DFT results

r2SCAN+rVV10 gives PbMoSe3Te (space group Pm) a cell volume per atom of 26 Å^3/atom.

r²SCAN gives SrRhNiBiSb (space group P4/nmm) a reflectivity at 589 nm of 42.28 %, an optical constant n at 589 nm of 2.101, an extinction coefficient k at 589 nm of 2.223, an optical constant n at 193 nm of 1.751 and an extinction coefficient k at 193 nm of 1.954.

revTPSS gives Sr2LaTaO6 (space group C2/m, No. 12) a theoretical Eg^dir of 4.012 eV.

TM predicts that Nb4Mn4Ni4Tl3Ga (space group P-43m, No. 215) (remark: not the ground state) has a density of states within about 0.4 eV of the Fermi energy of 1.104 states/eV per atom, a spin polarisation of the electronic states near the Fermi level of -28.74 % and a maximum site-projected spin moment of 2.219 μ_B.